Task: estimate the rev-vdW-DF2//r2SCAN+rVV10 result for the reaction 1/2 F2(g) → F(surface) on palladium (111) surface, bare before adsorption, with 22.9 × 10¹⁴ F atoms/cm² adsorbed (surface unit cell of 0.79 nm²) (remark: r2SCAN+rVV10 missed its lab check; a rebuilt layer, which a real surface needn't reach; r2SCAN+rVV10's magnetism here may be an artefact).
Answer: mean ΔE$_{rxn}$ from zero up to this coverage -1.86 eV and mean energy change of the reaction on going from 15.3 nm⁻² to this coverage -1.69 eV

Q: What does r2SCAN+rVV10 give for the reaction S(g) → S(surface) on initially bare Si(100), with buckled dimers (p(2×2)), after adsorbing 0.8 S per nm² (1.18 nm² cell) (remark: this method missed its lab check on metals)?
A: The mean ΔE$_{rxn}$ from zero up to this coverage is -4.97 eV.

Q: What does rev-vdW-DF2//r2SCAN+rVV10 give for the reaction H2O(g) → O(surface) + H2(g) on Ge(100)-(2×1):Cl (one Cl per dimer atom) with 12.5 O per nm² adsorbed (surface unit cell of 1.28 nm²) (remark: r2SCAN+rVV10 missed its lab check on metals; a rebuilt layer, which a real surface needn't reach)?
A: The mean ΔE$_{rxn}$ from zero up to this coverage is 0.04 eV.

Q: What does RPBE//r2SCAN+rVV10 give for the reaction HCl(g) → HCl(surface, split or whole) on hydroxylated α-Al2O3(1-102), with 4.1 terminal OH and 4.1 bridging OH per nm², after adsorbing 1.6 HCl per nm² (surface unit cell of 1.22 nm²) (remark: not checked against measurements; the starting surface has a lower form)?
A: The mean ΔE$_{rxn}$ from zero up to this coverage is -1.43 eV and the mean energy change of the reaction on going from 0.8 nm⁻² to this coverage is -1.44 eV.

Task: estimate the RPBE//r2SCAN+rVV10 result for the reaction 1/2 O2(g) → O(surface) on 4H-SiC(000$\bar{1}$) slab whose top C atoms each carry one H, after adsorbing 2.0 O per nm² (surface unit cell of 0.98 nm²) (remark: r2SCAN+rVV10 missed its lab check on metals; a rebuilt layer, which a real surface needn't reach; on the hexagonally stacked one of this polytype's two terraces).
Answer: mean ΔE$_{rxn}$ from zero up to this coverage -1.70 eV and mean energy change of the reaction on going from 1.0 nm⁻² to this coverage -1.85 eV

Q: What does RPBE//r2SCAN+rVV10 give for the reaction HCl(g) → HCl(surface, split or whole) on hydroxylated m-ZrO$_{2}$(001) (7.5 bridging OH/nm²) after adsorption of 5.6 HCl/nm² (surface unit cell of 1.07 nm²) (remark: not checked against measurements; a rebuilt layer, which a real surface needn't reach)?
A: The mean ΔE$_{rxn}$ from zero up to this coverage is -0.48 eV and the mean energy change of the reaction on going from 3.7 nm⁻² to this coverage is -0.21 eV.

Q: What does r2SCAN+rVV10 give for the reaction 1/2 Br2(g) → Br(surface) on initially bare Nb(110), after adsorbing 4.3 Br per nm² (0.92 nm² cell) (remark: this method missed its lab check)?
A: The mean ΔE$_{rxn}$ from zero up to this coverage is -3.50 eV and the mean energy change of the reaction on going from 3.3 nm⁻² to this coverage is -3.28 eV.